orthorhombic RhIrPt₁₄ (Amm2), iridium-193 Mössbauer spectra
functional: r²SCAN
quadrupole splitting (Ir): 0.34 mm/s
field gradient Vzz (Ir): 2.14 ×10²¹ V/m²
field gradient's asymmetry (Ir): 0.44

β-PbO (Pbcm), Pm_Pb, in the growth that favours it most
functional: r2SCAN+rVV10 with HSE06 band edges
formation energy with Fermi level at valence band top (charge +1): -0.55 eV

monoclinic Pt₂Cu₅ (C2/c)
functional: r²SCAN
field gradient Vzz (Pt): 4.95 ×10²¹ V/m²
field gradient's asymmetry (Pt): 0.92

orthorhombic CoAlF₅ (Immm)
functional: r2SCAN+U
energy above hull: 42 meV/atom
density: 3.71 g/cm³

orthorhombic W₂O₃(PO₄)₂ (Pnma), Wᵢ, in the growth that favours it most
functional: r2SCAN with HSE06 band edges
formation energy with Fermi level at valence band top (charge +4): -8.02 eV
formation energy with Fermi level at valence band top (charge +3): -5.30 eV

PbMnInCl5 (C2/c)
functional: r2SCAN+SOC
orbital moments (spins along [1 0 0.08], Mn): 0.005 μB
orbital moments (spins along b, Mn): 0.005 μB

orthorhombic BiZn₂IrO₈ (Cmmm)
functional: r²SCAN
field gradient Vzz (Ir): -14.6 ×10²¹ V/m²
field gradient's asymmetry (Ir): 0.94
quadrupole coupling size (Ir): 289 MHz
highest NQR line (Ir): 164 MHz

monoclinic Tl₂PbNpCl₈ (P2/m)
functional: r2SCAN+rVV10
calculated band gap: 1.30 eV

hcp Ir (P63/mmc), 193Ir Mössbauer spectrum
functional: r²SCAN
quadrupole splitting (Ir): 0.22 mm/s
field gradient Vzz (Ir): 1.44 ×10²¹ V/m²
field gradient's asymmetry (Ir): 0.00

tetragonal Ti₄PdAu (P4/mmm), gold-197 Mössbauer spectra
functional: r²SCAN
quadrupole splitting (Au): -2.28 mm/s
field gradient Vzz (Au): -21.5 ×10²¹ V/m²
field gradient's asymmetry (Au): 0.00

monoclinic NaUI₄ (C2/m)
functional: r2SCAN+rVV10
exfoliation energy: 10.1 meV/Å²
exfoliation energy: 59 meV/atom
exfoliation energy from a better stacking: 10.7 meV/Å²
layer ionisation energy: 4.89 eV

orthorhombic GaCrSe₃ (Pnma)
functional: r²SCAN
Neel temperature: 81 K
fastest magnon speed: 3.3 km/s

monoclinic Cu₂HgSnSe₂S₂ (C2)
functional: r²SCAN
rms displacement at 298 K (S, a): 0.103 Å
rms displacement at 298 K (S, b): 0.108 Å
rms displacement at 298 K (S, c): 0.109 Å

tetragonal Sc₂Zr₈O₁₉ (P4̄m2)
functional: r²SCAN
hole Frohlich coupling: 5.66

Ca8AuBi5 (I-4)
functional: r2SCAN+rVV10
field gradient Vzz (Au): -4.63 ×10²¹ V/m²
field gradient's asymmetry (Au): 0.00
quadrupole coupling size (Au): 61.3 MHz
highest NQR line (Au): 30.6 MHz

hexagonal CaHg₂ (P6/mmm)
functional: r²SCAN
quadrupole coupling size (Hg): 361 MHz
highest NQR line (Hg): 180 MHz